DFT results

a shorted capacitor of polar (Pca21) Hf0.5Zr0.5O2 (001) between N-ended TiN(111) electrodes, 8 cation planes thick, ordered alloy, rock-salt TiN strained to fit the film, abrupt single-domain model, polarization counted from cubic fluorite, with 1/2 O added and 1/2 H added for each outermost cation at its top interface, polarized away from the top interface, at the interface that the polarization points away from by r2SCAN+rVV10 (remark: not checked against measurements; an electrode reconstructed; the film reconstructed here) → areal density of contacts from the film's Zr to the electrode's Ti 11.4 per nm², shortest length of contacts from the film's Zr to the electrode's Ti 3.31 Å, mean length of contacts from the film's Zr to the electrode's Ti 3.67 Å
TiN/o-ZrO2/TiN stack in short circuit ((001)-oriented Pca2_1 film, N-terminated (111) electrodes), 8 cation planes thick, rock-salt TiN strained to fit the film, abrupt single-domain model, polarization counted from cubic fluorite, at the interface that the polarization points toward by r2SCAN+rVV10 (remark: not checked against measurements; an electrode reconstructed; the film reconstructed here) → areal density of contacts from the film's Zr to the electrode's Ti 22.5 per nm², shortest length of contacts from the film's Zr to the electrode's Ti 3.14 Å, mean length of contacts from the film's Zr to the electrode's Ti 3.52 Å